KNH2 (potassium amide) [P21/m, monoclinic], scheme: MBD-FI, parts: layers
functional: HSE06 without dispersion (on r2SCAN+rVV10's structures)
HSE06 exfoliation energy without dispersion correction: 4.1 meV/Å^2